Simulation summary

Crystal, Space group, Theory, Remark, Energy relative to the P-31m order [meV/atom]
cesium manganese iron oxide CsMnFeO6, P-31c, TPSS, not the ground state; doubtful: it includes the strain energy of another functional's geometry, -4.535
titanium vanadium sulfide TiVS2, P-3m1, RPA@r²SCAN, -, -2.193